We ran r2SCAN+rVV10 on the (10-1) surface of As4S4 (space group C2/c) and found that its E_surf is 0.18 J/m².
We ran r2SCAN+rVV10 on a (11̄0)-oriented surface of Ba3 Ca2 O12 Sr1 W2 (space group P1) and found that its E_surf is 1.36 J/m².
We ran r2SCAN+rVV10 on the (11-1) surface of PdSeO4 (space group C2/c) and found that its E_surf is 0.58 J/m².
When a (111)-oriented surface of Fe1 Mn1 O6 Y2 (space group P2₁/c) is calculated with r²SCAN, the E_surf is 1.20 J/m².